Computed values

hexagonal tungsten disilicide | PBE | energy relative to the MoSi2 type structure 68.28 meV/atom